Simulation summary

derived from diffusion Monte Carlo on cohesion (with LDA's fixed nodes, against r²SCAN+rVV10) gives Te₂Br in C2/m, No. 12 a DMC lowering of the cohesive energy of 0.18 eV atom⁻¹.
derived from diffusion Monte Carlo on cohesion (with LDA's fixed nodes, against r²SCAN+rVV10) predicts that SbTeI in P3m1 has a DMC lowering of the cohesive energy of 0.19 eV atom⁻¹.
derived from diffusion Monte Carlo on cohesion (with LDA's fixed nodes, against r²SCAN+rVV10) gives Se₂S in C2, No. 5 a DMC lowering of the cohesive energy of 0.27 eV atom⁻¹.
derived from diffusion Monte Carlo on cohesion (with LDA's fixed nodes, against r²SCAN+rVV10) predicts that ClF₅ in I4, No. 79 has a DMC lowering of the cohesive energy of 0.37 eV atom⁻¹.
derived from diffusion Monte Carlo on cohesion (with LDA's fixed nodes, against r²SCAN+rVV10) predicts that TeO₂ in Ama2, No. 40 has a DMC lowering of the cohesive energy of 0.39 eV atom⁻¹.
derived from diffusion Monte Carlo on cohesion (with LDA's fixed nodes, against r²SCAN+rVV10) gives Ca2NI in R-3m a DMC lowering of the cohesive energy of 0.29 eV atom⁻¹.
derived from diffusion Monte Carlo on cohesion (with LDA's fixed nodes, against r²SCAN) predicts that Be₂PH in R3̄m, No. 166 has a DMC lowering of the cohesive energy of 0.23 eV atom⁻¹.
derived from diffusion Monte Carlo on cohesion (with LDA's fixed nodes, against r²SCAN+rVV10) gives (H₃O)I in R3m, No. 160 a DMC lowering of the cohesive energy of 0.04 eV atom⁻¹.
derived from diffusion Monte Carlo on cohesion (with LDA's fixed nodes, against r²SCAN) gives cubic Ca₂Si a DMC lowering of the cohesive energy of 0.20 eV atom⁻¹.
derived from diffusion Monte Carlo on cohesion (with LDA's fixed nodes, against r²SCAN+rVV10) predicts that 3R-ZrCl2 in R3m has a DMC lowering of the cohesive energy of 0.04 eV atom⁻¹.